Computed values

compound  space group  case  theory  remark  result
beta-Ga2O3  No. 12  Hg at the Ga position, charge 0, spin 1/2, on the Ga site with 6 O at a mean 2.00 Å, about C1 symmetry, nucleus: O with 2 Ga at 1.82 Å and 1 Hg at 2.10 Å, 2.1 Å from the atom with the most spin  r²SCAN on HSE06 geometries  in a test radical the isotropic part was over 25% off the all-electron value  isotropic ¹⁷O hyperfine constant A_iso -69.2 MHz; anisotropic part b of the ¹⁷O hyperfine interaction (A∥ = a_iso + 2b) -22.4 MHz
HfO2  No. 29  Y–C complex (Y_Hf–C_O), charge 0, spin 1/2, on the O site with 4 Hf at a mean 2.18 Å, about C1 symmetry, nucleus: O with 2 Hf at 1.99 to 2.11 Å and 1 Y at 2.26 Å, 2.62 Å from the atom with the most spin  r²SCAN on HSE06 geometries  the electron may be partly the host's own; in a test radical the isotropic part was over 25% off the all-electron value  isotropic ¹⁷O hyperfine constant A_iso -20.7 MHz; anisotropic part b of the ¹⁷O hyperfine interaction (A∥ = a_iso + 2b) -5.81 MHz
monoclinic ZrO2  P21/c  Hf on Zr's site next to Ti on Zr's site, charge -1, spin 1/2, about C1 symmetry, nucleus: O with 2 Zr at 2.01 to 2.12 Å and 1 Ti at 2.05 Å, 2.05 Å from the atom with the most spin  PBEsol on HSE06 geometries  -  isotropic ¹⁷O hyperfine constant A_iso 5.46 MHz; anisotropic part b of the ¹⁷O hyperfine interaction (A∥ = a_iso + 2b) -1.46 MHz; eQV_zz/h at the ¹⁷O nucleus 0.66 MHz; spin density integrated over the atom's Voronoi cell 0.016 electrons
rocksalt MgO  -  Sc–Sc complex (Sc_Mg–Sc_Mg), charge 0, spin 1, about D2h symmetry, nucleus: O with 6 Mg at 2.06 to 2.11 Å, 4.77 Å from the atom with the most spin, mean of 4 alike  PBEsol on HSE06 geometries  -  isotropic ¹⁷O hyperfine constant A_iso -1.82 MHz; anisotropic part b of the ¹⁷O hyperfine interaction (A∥ = a_iso + 2b) -0.07 MHz; eQV_zz/h at the ¹⁷O nucleus 0.14 MHz; spin density integrated over the atom's Voronoi cell 0.001 electrons